crystal & case & theory & remark & initial-state zinc 1s core-electron binding energy minus its mean value in the film without defects [eV] & initial-state Zn 1s core-level binding energy shift relative to the same atom in the defect-free structure [eV] \\
\hline
amorphous multicomponent oxide with In, Ga and Zn cations in a mole ratio of 1:3:6 & Zn atom (bonded to 4 O; 3.51 Å from the defect) at an O vacancy with one H 2.3 Å away (charge -1; as H on metal; the missing O was bonded to 1 Ga and 3 Zn; the metals nearest to the vacant site are Ga at 1.5 Å, Zn at 1.7 Å, Zn at 1.7 Å, Zn at 2.6 Å and In at 3.4 Å) & DFT (r2SCAN) & not checked against measurements; a learned potential made the glass; metals trap two of the electrons, and in HSE06 such forms are almost never as stable as charge +1; without the cell's charged background, about 0.2 eV higher per unit of positive charge; with the core hole its sign may differ & -0.26 & -0.03 \\
amorphous In-Zn oxide (In:Zn = 1:3) & Zn atom (bonded to 4 O; 2.76 Å from the defect) at an O vacancy holding one H (charge -1; as H on metal; the missing O was bonded to 1 In and 3 Zn; nearest metals Zn at 1.9 Å, Zn at 2.0 Å, Zn at 2.1 Å, In at 2.2 Å and Zn at 3.1 Å) & DFT (r2SCAN) & not checked against measurements; a learned potential made the glass; it may ionize in a larger cell; metals trap two of the electrons, and in HSE06 such forms are almost never as stable as charge +1; without the cell's charged background, about 0.2 eV higher per unit of positive charge; with the core hole its sign may differ & -0.26 & -0.04 \\
non-crystalline In-Zn oxide of metal composition In:Zn = 1:5 & Zn atom (bonded to 4 O; 3.69 Å from the defect) at an O vacancy holding one H (charge +1; as H on metal; the missing O was bonded to 4 Zn; nearest metals Zn at 1.9 Å, Zn at 2.0 Å, Zn at 2.0 Å, Zn at 2.6 Å and In at 3.0 Å) & DFT (r2SCAN) & not checked against measurements; a learned potential made the glass; without the cell's charged background, about 0.2 eV higher per unit of positive charge; with the core hole its sign may differ & 0.13 & -0.08 \\
amorphous In-Zn oxide (In:Zn = 1:2) & Zn atom (bonded to 5 O; 3.51 Å from the defect) at an O vacancy holding one H (charge -1; as H on metal; the missing O was bonded to 2 In and 2 Zn; nearest metals Zn at 1.9 Å, In at 1.9 Å, Zn at 2.4 Å, In at 2.6 Å and Zn at 3.0 Å) & DFT (r2SCAN) & not checked against measurements; a learned potential made the glass; it may ionize in a larger cell; metals trap two of the electrons, and in HSE06 such forms are almost never as stable as charge +1; without the cell's charged background, about 0.2 eV higher per unit of positive charge; with the core hole its sign may differ & -0.17 & 0.08 \\
amorphous multicomponent oxide with In, Ga and Zn cations in a mole ratio of 2:1:3 & Zn atom (bonded to 5 O; 2.62 Å from the defect) at interstitial H (charge +1; as a hydroxyl; nearest metals Ga at 2.4 Å, Zn at 2.6 Å, Zn at 2.7 Å, In at 2.7 Å and Ga at 3.0 Å) & DFT (r2SCAN) & not checked against measurements; a learned potential made the glass; without the cell's charged background, about 0.2 eV higher per unit of positive charge; with the core hole its sign may differ & 0.30 & 0.16 \\
non-crystalline Ga-Zn oxide of metal composition Ga:Zn = 1:2 & Zn atom (bonded to 4 O; 3.80 Å from the defect) at an O vacancy (charge 0; the missing O was bonded to 1 Ga and 3 Zn; nearest metals Zn at 1.6 Å, Zn at 1.7 Å, Ga at 1.8 Å, Zn at 2.3 Å and Zn at 3.5 Å) & DFT (r2SCAN) & not checked against measurements; a learned potential made the glass; with the core hole its sign may differ & 0.20 & -0.06 \\
non-crystalline Ga-Zn oxide of metal composition Ga:Zn = 1:1 & Zn atom (with a share of the trapped electrons; neighbours O at 1.93 and 2.16 Å; nearest metal Zn at 2.41 Å; 1.53 Å from the defect) at an O vacancy with one H 2.2 Å away (charge -1; as H on metal; the missing O was bonded to 1 Ga and 3 Zn; the metals nearest to the vacant site are Zn at 1.5 Å, Zn at 1.9 Å, Zn at 2.1 Å, Ga at 2.3 Å and Ga at 3.4 Å) & DFT (r2SCAN) & not checked against measurements; a learned potential made the glass; the structure isn't a minimum in HSE06; metals trap two of the electrons; without the cell's charged background, about 0.2 eV higher per unit of positive charge; with the core hole its sign may differ & 0.85 & 0.69 \\